rev-vdW-DF2//r2SCAN+rVV10 run on clean TiN (100) facet, reaction Mo(PhEt)2 → Mo(PhEt)* + PhEt* (Mo(PhEt)2 = bis(ethylbenzene)molybdenum) at a full inhibitor layer of bis(dimethylamino)dimethylsilane (bound by SiMe2(NMe2)2 → SiC4H12N* + C2H6N*; 1.1 per nm²), surface cell area 1.78 nm² (remark: not checked against measurements; from a constrained structure, not a true saddle) finished: energy barrier with respect to the adsorbed state = 4.69 eV
HSE06-D3(BJ)//r2SCAN+rVV10 run on clean GaN(11-20), reaction In(CH3)3(g) → In(CH3)2* + CH3* (dissociative adsorption; In(CH3)2 goes to the N atom and CH3 to the Ga atom) at two bonded surface atoms (bare Ga and bare N), 1.14 nm² cell (remark: r2SCAN+rVV10 missed its lab check on barriers; a lower path may exist) finished: activation energy with respect to the adsorbed reactant = 0.33 eV, E_TS relative to separated reactants = -1.72 eV, reverse activation barrier E_a(rev) = 0.58 eV